First-principles data

Q: What does LDA give for cubic Li2PtAl [#216]?
A: The bulk modulus is 99 GPa.

Q: What does EAM (force field) give for hexagonal TiNi7 [#187]?
A: The bulk modulus is 153 GPa.

Q: What does r2SCAN give for cubic Mg2GeSe4 [#227]?
A: The bulk modulus is 62 GPa.

Task: estimate the PET-MAD-S 1.6 (machine-learned potential) result for monoclinic Zn4Te2SSe [#8].
Answer: bulk modulus 55 GPa

Task: estimate the PET-MAD-S 1.6 (machine-learned potential) result for rhombohedral Ag3CuF8 [#166].
Answer: bulk modulus 99 GPa

Task: estimate the PBEsol result for FePd2Al3 [P4/mmm].
Answer: bulk modulus 178 GPa

Task: estimate the CAM-B3LYP result for rhombohedral LuNi2TaO6 [#146].
Answer: bulk modulus 182 GPa

Q: What does HSE06 give for Hf6GeSi [Pm-3]?
A: The bulk modulus is 120 GPa.

Q: What does SG4 give for tetragonal YScS [#129]?
A: The bulk modulus is 86 GPa.

Task: estimate the r2SCAN result for cubic CsHgCl3 [#221] (on the lattice of CsPbCl3).
Answer: bulk modulus 11 GPa

Q: What does SevenNet-0 (machine-learned potential) give for monoclinic InP3N4 [#8] (remark: doubtful: it relaxed to a cell whose proportions differ from the given one's by over 8%)?
A: The bulk modulus is 72 GPa.

Q: What does PBEsol give for orthorhombic HfWV2Si4 [#25]?
A: The bulk modulus is 178 GPa.

Q: What does PET-OMat-S (machine-learned potential) give for cubic Ti2MoRh [#225]?
A: The bulk modulus is 185 GPa.

Task: estimate the PBEsol result for orthorhombic Rb2UO4 [#65].
Answer: bulk modulus 38 GPa

Q: What does PET-MAD-S 1.6 (machine-learned potential) give for monoclinic SrCF [#12]?
A: The bulk modulus is 58 GPa.

Task: estimate the N12 result for rhombohedral CdSe [#160].
Answer: bulk modulus 48 GPa
Experiment gives CdSe (P63mc) a bulk modulus of 55 GPa.

Task: estimate the PET-MAD-S 1.6 (machine-learned potential) result for rhombohedral WPd2Au [#166].
Answer: bulk modulus 168 GPa

Q: What does r2SCAN give for tetragonal CsMg4SbAs2 [#123]?
A: The bulk modulus is 27 GPa.

Task: estimate the r2SCAN result for Mn3Pt [Pm-3n].
Answer: bulk modulus 116 GPa
Experimentally, Mn3Pt (Pm-3m) has a bulk modulus of 111 GPa.

Task: estimate the HISS result for TaNbWMo [F-43m].
Answer: bulk modulus 258 GPa

Task: estimate the MACE-MPA-0 (machine-learned potential) result for Fe8Ag [I4/mmm].
Answer: bulk modulus 164 GPa

Task: estimate the PBEsol result for hexagonal Zr6WSb2 [#189].
Answer: bulk modulus 121 GPa

Task: estimate the PBEsol result for tetragonal ZnCd4Se5 [#82].
Answer: bulk modulus 55 GPa

Task: estimate the MACE-MPA-0 (machine-learned potential) result for WCr4Mo2 [R-3m].
Answer: bulk modulus 286 GPa